Calculated properties

Sc3TaCo4 (space group P4/mmm), -2% (001) biaxial strain; MACE-MPA-0 (machine-learned potential); E_strain: 9.778 meV atom⁻¹; average in-plane stress (tensile positive): -5.159 GPa
Ca2MnS3 (space group P-3m1); GGA-PBEsol (remark: not the ground state); mass density: 3.161 g/cm3; mean nearest-neighbor separation: 2.699 Å; a: 3.868 Å; length of lattice vector c: 9.375 Å; avg. NN distance at the Mn site (6 neighbors): 2.615 Å
Co2NiGeSi2 (space group P4/mmm); LDA; near-Fermi-level density of states (DOS, window half-width ≈ 0.2 eV): 0.701 states/eV per atom; spin polarisation in the vicinity of the Fermi level: -16.05 %; largest atomic spin magnetic moment: 0.234 μB
MnFe2CoNi (space group Fmm2); PBEsol+DMFT; largest screened d-shell local moment in the paramagnetic phase: 1.724 μB; maximum instantaneous local moment of a d shell: 2.421 μB
NaSr2Fe2N3 (space group C2/c), -4.5% uniaxial strain along [100]; r²SCAN; electron effective mass: 1.52 m_e
Sr2AgCd (space group P2_1/m); WC; near-Fermi-level density of states (DOS, window half-width ≈ 0.2 eV): 0.682 states/eV per atom
MoH3F3 (space group R3m), P = 4 GPa; HSE06+D3; computed band gap Eg: 4.26 eV
MgV2Se4 (space group C2/m); PET-OMat-S (machine-learned potential); arithmetic mean of the Voigt and Reuss shear moduli: 35.40 GPa; VRH-averaged elastic modulus E: 86.56 GPa; Poisson's ratio (Hill): 0.223; longitudinal wave speed cL in a polycrystal: 4.301 km s⁻¹; polycrystalline transverse sound velocity: 2.569 km s⁻¹; Debye temperature from elastic constants: 314.2 K
rhombohedral BiFeO3; HSE (remark: doubtful); mh* (harmonic average over directions): 1.728 m_e
LaMnSiN (space group P4/nmm); BEEF-vdW; volume per atom: 15.8 Å³ per atom
Co3Ni3GeSi5 (space group Pmm2); PET-OMat-S (machine-learned potential); lowest optical-branch frequency at the BZ center (negative for an imaginary mode): 71.14 cm⁻¹
Y2TaCo2 (space group Immm); BEEF-vdW; near-Fermi-level density of states (DOS, window half-width ≈ 0.2 eV): 0.952 states/eV per atom
ZnNbVO6 (space group Cm), -2% [100] uniaxial strain; HSE; computed minimum direct band gap: 4.057 eV; E_strain: 2.011 meV atom⁻¹; applied uniaxial stress (σ > 0 for tension): -2.492 GPa
VPd7 (space group Fm-3m); LDA; magnetization M: 0.10 μB/atom
RuNb3 (space group P2_1/m); PET-OMat-S (machine-learned potential); formation energy: -0.13 eV/atom
LaCoAuGa2 (space group P4/nmm); rVV10; computed band gap Eg: 0.00 eV